Computed values

SiO2(101) (α-cristobalite, 4.9 F nm⁻²), C atom (bonded to 3 H and Al; one of 2 alike) of intact adsorbed AlMe2Cl, surface coverage 0.61 nm⁻²
functional: HSE06 ΔSCF on r2SCAN+rVV10 geometries
remark: its lab check passed, but had no case like this
C 1s BE (vs. E_vac of the adsorbate-free surface, one-point calibration to experiment): 289.13 eV

amorphous form of InGaZnO4, H atom (neighbours In at 1.79 Å (which has 4 O), Zn at 1.99 Å (4 O); nearest O at 2.77 and 2.79 Å) at interstitial H (charge -1; as H on metal; nearest metals In at 1.8 Å, Zn at 2.0 Å, Ga at 2.9 Å, Ga at 3.0 Å and Ga at 3.2 Å)
functional: HSE06 on r2SCAN geometries
remark: such values missed their lab check, which had only other elements; a learned potential made the glass; usually not the lowest form at this charge; includes a lasting rearrangement of the glass
²H QCC (C_Q): 0.062 MHz
electric field gradient asymmetry parameter: 0.09